Simulation summary

We ran PET-OMat-S (machine-learned potential) on RuCo$_4$Ni$_3$ (Pmm2) and found that its K$_0$ is 171 GPa.

When Au2Cu (P-62m) is calculated with r2SCAN, the atomic volume is 15.6 Å³ per atom.

When the (10-10) surface of Ni3Al (P63/mmc) (8.7 Å film) is calculated with r2SCAN (remark: doubtful), the work function Φ is 4.60 eV.

We ran PBEsol on the (11-20) surface of Sc4GaC2Bi (P-6m2) (5.0 Å film) and found that its surface energy σ is 1.59 J m⁻².